Calculated properties

RuCl2(CO)3 adsorbed on Ru(0001) precovered with 23.6 B per nm² (1.02 nm² cell) was studied in rev-vdW-DF2 (remark: the surface itself rearranges; the layer has a lower arrangement that the search missed; the search may have missed a lower arrangement of the layer), where its d(Ru_ads–B_surf), shortest equals 2.29 Å, its d(Cl_ads–B_surf), shortest equals 1.89 Å, its max. Ru-C bond length (adsorbate) equals 1.95 Å, its intra-adsorbate C–O bond length equals 1.15 Å and its max. Ru-Cl bond length (adsorbate) equals 2.53 Å.